Calculated properties

hybrid DFT (HSE06) gives Al5Ni (C2/m) a lowest Γ-point phonon frequency excluding acoustic modes (imaginary reported as negative) of 83.25 1/cm.
rMS-RPBEl gives ordered LiGa0.5Al0.5Se2 (I-42m) an electron effective mass of 0.24 mₑ.
PET-MAD-S 1.6+D3(BJ) (machine-learned potential) gives stannite CdAg2GeSe4 an elastic tensor component C44 of 16.27 GPa, a highest zone-center phonon frequency of the computed cell of 266.3 1/cm, an isotropic Poisson ratio (VRH) of 0.391, an aggregate compressional wave velocity VP of 3.460 km s⁻¹, a polycrystalline transverse sound velocity of 1.466 km s⁻¹ and a Debye temperature (elastic) of 166.7 K.
DFT (r2SCAN) gives Sn2C3Si3 (R3m) a V/N of 16.9 Å³/atom.
DFT-PBEsol predicts that Ga3B2As5 (R3m) has a V/N of 18.9 Å³/atom.
AM05 gives Ca2AuNi2 (Immm) a DOS within ~0.2 eV of EF of 0.511 states/eV per atom.
DFT (r2SCAN) predicts that PdFe7 (Im-3m) has a lowest Γ-point phonon frequency excluding acoustic modes (imaginary reported as negative) of 140.8 1/cm.
DFT (r2SCAN) gives NiYSi (P4/nmm) a DOS within ~0.2 eV of EF of 0.809 states/eV per atom, an unscreened plasma energy averaged over polarisation directions of 3.242 eV, a Drude ħω_p (ab-plane component) of 3.495 eV, a Drude plasma energy ħω_p along the c axis of 2.666 eV, a bulk resistivity × MFP, directional mean of 14.34 10⁻¹⁶ Ω m² and a (ρλ)_ab of 11.91 10⁻¹⁶ Ω m².
DFT-PBEsol gives ordered Cd0.25Hg0.25Zn0.5Te (P-4m2) a V/N of 31.0 Å³/atom.
hybrid DFT (HSE06) predicts that layered LiCrO2 (R-3m) has a net spin moment of 0.75 μ_B/atom.
AM05 predicts that Pt2SrB2C (I4/mmm) has a DOS within ~0.2 eV of EF of 0.145 states/eV per atom.
DFT-PBEsol predicts that W3V2C2N3 (P-6m2) has a V/N of 9.6 Å³/atom.